Calculated properties

Formula  Space group  Case  Theory  Remark  Result
α-quartz SiO2  P3221  interstitial H next to interstitial O, charge 0, spin 1/2, about C1 symmetry, nucleus: Si with 4 O at 1.59 to 1.63 Å, 3.14 Å from the atom with the most spin  DD-PBE0 on HSE06 geometries  -  atomic spin population (Voronoi partitioning) 0.000 electrons
ferroelectric orthorhombic hafnium oxide  -  Wᵢ defect  DD-RSH-CAM  a lower state may be missing; spin-orbit coupling matters here, and is left out; less sure for a partly filled d or f shell; this method missed its lab check  transition level (5+/4+) above Ev 2.66 eV; transition level (5+/4+) below Ec 4.44 eV; transition level (4+/3+) above Ev 3.25 eV; transition level (4+/3+) below Ec 3.85 eV; triple donor level (3+/2+) above Ev 3.69 eV; triple donor level (3+/2+) below Ec 3.41 eV
F-terminated amorphous Al₂O₃ (7.2 F nm⁻²)  -  F atom (bonded to Xe) of intact adsorbed XeF2, coverage = 0.90/nm2  HSE06 ΔSCF on r²SCAN+rVV10 geometries  not checked against measurements; one small patch, and a learned potential made the glass; the surface is metastable, as it has a lower form; at best metastable, as a reacted form is lower; less sure, as electrons probably drifted into a level that the hole pulls down  F 1s CLS vs. Xe-bonded F in gas-phase XeF₂ 1.02 eV
single Mo impurity on a lattice site in the uppermost plane of the stepped (211) surface of Rh  -  -  BEEF-vdW on rescaled rev-vdW-DF2 geometries  the same calculation in rev-vdW-DF2 missed its lab check on pure metals  reaction energy ΔE for host + Mo(s) → Mo-substituted host + Rh(s) -0.05 eV; ΔE_seg (this site minus the equivalent site at 4.5 Å depth) 0.76 eV
neutral Cu atom interacting with a neutral Pt atom in vacuum  -  screened-to-unscreened ratio of the internuclear potential, for the lowest state found  scalar-relativistic r²SCAN  not checked against measurements; lacks spin-orbit coupling, which matters here  interatomic screening function at 1.6 Å separation 0.000324; interatomic screening function at 1.8 Å separation 1.11e-05; interatomic screening function at 2 Å separation -0.000129; interatomic screening function at 2.2 Å separation -0.000182
a Si dangling bond (backed by three Si) near the interface of HfO2 on Si(001)  -  0.7 Å into the Si from interface 2, the lower (001) face of Si against HfO2, total charge +1, reaction: Si-H → bare Si + H in a nearby bond  r²SCAN + transition-state theory with a kT/h prefactor  one path at one site in one model; a carrier stays in the bands, so the reacting atoms have another charge; the same calculation in HSE06 missed its lab check  log10 of the forward rate constant (s⁻¹) from the ZPE-corrected barrier at 125 °C -10.1; log10 of the forward rate constant (s⁻¹) from the ZPE-corrected barrier at 400 °C -0.5
DB_Si (Ge2O back-bond configuration) near the Si₀.₇₅Ge₀.₂₅(001)/SiO₂/HfO₂ interface (Si₀.₇₅Ge₀.₂₅ at the in-plane lattice constant of Si)  -  0.4 Å into the Si₀.₇₅Ge₀.₂₅ from interface 4, lower (001) face of Si₀.₇₅Ge₀.₂₅ against SiO₂  TASK  one site in one model; shallow levels aren't counted  most stable defect charge state with the Fermi energy at the valence-band maximum of Si₀.₇₅Ge₀.₂₅ 0.00 e; q(EF = E_CBM), Si₀.₇₅Ge₀.₂₅ -1 e
wurtzite GaN  P63mc  vacancy of Ga next to a vacancy of N, charge +2, spin 1, about Cs symmetry, nucleus: Ga with 4 N at 1.93 to 1.94 Å, 1.93 Å from the atom with the most spin, mean of 2 alike  HSE06 hybrid DFT  the isotropic part lacks core polarization  ⁶⁹Ga principal hyperfine coupling constant (smallest in magnitude) -44.9 MHz; ⁶⁹Ga principal hyperfine coupling constant (second largest in magnitude) -50.8 MHz; gallium-69 hyperfine parameter along the principal axis of strongest coupling -52.2 MHz
alpha-aluminum fluoride  R3̄c, #167  Cr_{Al} defect, at the chemical-potential limit giving the lowest formation energy, Δμ(Cr) = 0 eV, Δμ(Al) = -3.01 eV (elemental references)  r²SCAN with HSE06 band edges  a lower state may be missing; the defect may not keep this charge in a larger cell; an unsure finite-size correction; not checked against measurements  defect formation energy at the valence band maximum (q = +3) -2.34 eV
bixbyite indium oxide  -  Hᵢ defect  HSE06 + a hydrogenic model with r²SCAN's band mass  a lower state may be missing; the host's gap may be too narrow  donor level (+/0) above Ev 2.58 eV; donor level (+/0) below Ec 0.03 eV
polar orthorhombic (Pca21) HfO2 with Ce on 18.8% of the cation sites  -  stress-free, one quasi-random Hf26Ce6O64 cell, uniform polarization reversal through the tetragonal structure  r2SCAN meta-GGA  not checked against measurements  polarisation switching barrier 42.9 meV per formula unit; E_reversed − E_initial (dopants fixed in place) 1.1 meV per formula unit; spontaneous polarization Ps (half the switched charge along c) 43.7 μC/cm²
monolayer WS₂ with an adsorbed Mn_4 cluster  -  most stable cluster geometry obtained, surface reaction not included  HSE06+D3(BJ)//r²SCAN+rVV10  the same calculation in r2SCAN+rVV10 missed its lab check  cluster binding energy per atom vs. separated adatoms on the surface (positive = bound) 0.77 eV; binding energy per atom relative to free atoms (positive = bound) 1.21 eV
wurtzite GaN with La on 33.3% of the cation sites  -  (0001) film at +3% biaxial strain, one quasi-random Ga32La16N48 cell  r²SCAN+rVV10  this method missed its lab check  high-frequency relative permittivity ε∞ perpendicular to c 6.99; electronic contribution-only relative permittivity ε∞,33, 3 ∥ c 6.78
gaseous Si(vinyl)2⁻  -  doublet, anion of: divinylsilicon  ωB97X-D3(BJ)  -  zero-point energy EZP 2.240 eV
In-substituted Si (Fd-3m, dopant site fraction 3.12%, dopant density 1.5×10²¹ cm⁻³)  -  periodically repeated neutral dopants, lattice constants fixed at the undoped r2SCAN values, no SOC  HSE06 on r²SCAN geometries  not checked against measurements  doping-induced shift of the lowest sublevel of the split valence band edge -0.861 eV; spectral weight of the lowest VBM-derived level 15 %; dopant-induced energy shift of the second-lowest-lying state split from the valence-band edge 0.322 eV; share of the valence-band-edge spectral weight in the second-lowest split level 82 %
amorphous multicomponent oxide with In, Ga and Zn cations in a mole ratio of 1:2:1  -  O atom (bonded to 2 In, 1 Ga and 1 Zn; 3.56 Å from the defect) at interstitial H (charge -1; as a hydroxyl; nearest metals Ga at 2.3 Å, In at 2.4 Å, Ga at 2.6 Å, Zn at 2.6 Å and In at 2.6 Å)  r2SCAN meta-GGA  such values missed their lab check; a learned potential made the glass; metals trap two of the electrons, and in HSE06 such forms are almost never as stable as charge +1; includes a lasting rearrangement of the glass  ¹⁷O quadrupolar coupling constant C_Q -1.46 MHz; η (EFG) 0.81